Simulation summary

Within a mean-field microkinetic model on optB88-vdW//rev-vdW-DF2 (worse than guessing on published processes), thermal Rh ALD on a Rh(100) surface with MeCpRh(CHD) as precursor and NH3 as co-reactant (doses: 10 Pa for 2 s then 100 Pa for 10 s, with 5 s purges, chd: 1,3-cyclohexadiene) (remark: this model missed its lab check; the model has no sink for the precursor's carbon, so any that stays limits growth; saturation is unsure, as dense layers rebuild the surface; no growth of Rh, with solid C favoured; that may be false, as this functional puts deposition too far uphill) is found to have a net Rh GPC at 100 °C of 0.00 atoms/nm², a net Rh GPC at 200 °C of 0.00 atoms/nm², a net Rh GPC at 300 °C of 0.0097 atoms/nm² and a net Rh GPC at 400 °C of 0.038 atoms/nm².
Interstitial Pt in zinc-blende GaAs (F-43m) (in its lowest form at each charge) was studied in HSE06, where its ε(+1/0) − E_VBM at ΔV/V = -1.5% (hydrostatic) equals 0.202 eV, its ε(+1/0) − E_VBM at ΔV/V = +1.5% (hydrostatic) equals 0.251 eV, its E_v-referenced +1/0 charge-state transition energy at -2% biaxial strain in the (001) plane, most favourable orientation equals 0.147 eV, its E_v-referenced +1/0 charge-state transition energy at +2% biaxial strain in the (001) plane, most favourable orientation equals 0.186 eV, its CTL (+1/0) from the valence band edge at -1% strain, [110] uniaxial loading, most favourable orientation equals 0.183 eV and its CTL (+1/0) from the valence band edge at +1% strain, [110] uniaxial loading, most favourable orientation equals 0.224 eV.
The etch step *Ti + *OH + HCl(g) → *Ti-Cl + H2O(g) (HCl turning OH into H2O; once the site has reacted with 1 HCl) on anatase TiO2(001) without adsorbates (A = 1.28 nm² per surface cell) was studied in RPBE//r2SCAN+rVV10 (remark: not checked against measurements; other bonds change too; the surface is metastable, as it has a lower form), where its reaction energy with products still adsorbed, relative to the separated reactants equals -1.55 eV.
Within B2GP-PLYP-D3(BJ)//ωB97X-D3(BJ), the gas-phase dissociation MnCp(CO)2(N2) → Mn(CO)2(N2) + Cp (remark: not checked against measurements; the double hybrid and the other functionals disagree; spin-contaminated) is found to have a D_0 of 6.18 eV.